TlIn6O9F3 (P1) was studied in r²SCAN, where its B_0 equals 141 GPa.
ScTiNiSi2 (Pmmn) was studied in r²SCAN, where its B_0 equals 145 GPa.
Within r²SCAN, Fe8Co2Ge (C2/m) is found to have a B_0 of 169 GPa.
TiVO4(OH) (P21/c) was studied in r²SCAN+U+rVV10, where its B_0 equals 70 GPa.